Computed values

r2SCAN+rVV10 gives trigonal Ge1 Sn1 Te3 (space group P-31m) a reflectance at 450 nm of 40 %, a reflectance at 550 nm of 36 %, a reflectance at 633 nm of 39 % and a reflectance at 650 nm of 38 %. DFT (r2SCAN) gives PdAu3In (space group Cmcm) a reflectance at 450 nm of 51 %, a reflectance at 550 nm of 54 %, a reflectance at 633 nm of 69 % and a reflectance at 650 nm of 72 %. DFT (r2SCAN) predicts that tetragonal Ge2 La2 Pd5 (space group P4/mmm) has a reflectance at 450 nm of 43 %, a reflectance at 550 nm of 54 %, a reflectance at 633 nm of 56 % and a reflectance at 650 nm of 57 %. DFT (r2SCAN) predicts that W2Mn3Si (space group P63/mmc) has a reflectance at 450 nm of 53 %, a reflectance at 550 nm of 58 %, a reflectance at 633 nm of 58 % and a reflectance at 650 nm of 59 %.